[r²SCAN] CaAs₂Se₄ (space group P4₁2₁2): formation enthalpy = -0.7 eV per atom
[r²SCAN] Zn₄SiN₄ (space group I4̄): formation enthalpy = -0.4 eV per atom
[rev-vdW-DF2] SnTeSe (space group P2₁/m): formation enthalpy = -0.2 eV per atom
[r²SCAN] Sc3B (space group R-3m): formation enthalpy = -0.3 eV per atom